First-principles data

1. 4H-silicon carbide, boron-hydrogen pair (B_Si–H_i), 4H polytype, charge -1, spin 1/2, on the hexagonal site of Si, about C3v symmetry, nucleus: H with 1 C at 1.09 Å, part of the defect, 1.71 Å from the atom with the most spin: r2SCAN on HSE06 geometries isotropic hyperfine constant a of the ¹H nucleus -15.3 MHz, ¹H anisotropic hyperfine constant b (A∥ = a + 2b) 11.5 MHz, atomic spin population (Voronoi partitioning) 0.033 electrons